| Formula | Symmetry | System | Functional | Remark | Result |
|---|---|---|---|---|---|
| BiSb3Se3Te3 | Cm, no. 8 | - | PBE+D3(BJ) | - | lattice constant a 7.239 Å; lattice constant b 4.181 Å; lattice constant c 19.50 Å |
| GaAl2BN4 | Aem2, no. 39 | - | rev-vdW-DF2 | - | theoretical band gap 3.05 eV |
| θ-Al2O3 | C2/m | Ge substituting for Al (4-fold site), 12.5% Ge | r²SCAN | - | net spin moment of the cell 1 μB; largest spin moment on one atom 0.173 μB |
| InSb3Te6 | R3m, no. 160 | I_Te (site 2 of 6), 1 in every 24 substituted | LDA | doubtful | density of states within about 0.4 eV of the Fermi level 0.213 states/eV per atom |
| ordered Sc0.5Ga0.5N(10-10) surface | R-3m, no. 166 | 5.4 Å thick layer | GGA-PBEsol | - | mean distance to the nearest neighbour 1.926 Å; distance between the film's outermost nuclei 7.714 Å; shortest distance between two atoms 1.835 Å |
| ordered Ge0.75Si0.25O2 | Immm, no. 71 | - | r²SCAN | - | lattice constant a 5.655 Å; lattice constant b 6.154 Å; lattice constant c 6.171 Å |
| Fe2PtNi(110) surface | Pmmm, no. 47 | 4.3 Å thick layer | WC | - | net moment 1.77 μB per atom |
| L10 NiPt | P4/mmm | neutral Pt vacancy, 32-atom cell | GGA-PBEsol | - | mean outward shift of the defect site's first shell of neighbours -0.058 Å; largest shift of a host atom 0.064 Å |